Calculated properties

The (100) surface plane of anatase titanium(IV) oxide (#141) (5.7 Å slab) was studied in DFT (PBE), where its electron affinity equals 4.70 eV. Experiment gives TiO2 (anatase, I41/amd) an electron affinity of 4.1 eV (conduction band minimum relative to vacuum). The (100) surface plane of Al2Ga3Sb5 (#119) (4.4 Å slab) was studied in PBE+D3(BJ), where its electron affinity equals 3.70 eV. Within DFT (PBEsol), the (110) surface plane of chalcopyrite-type copper indium ditelluride (8.7 Å slab) is found to have an electron affinity of 3.69 eV. Within HSE06@PBE, a sheet of Cl6Li2Re (#148) (number of layers: 2) is found to have an electron affinity of 4.62 eV.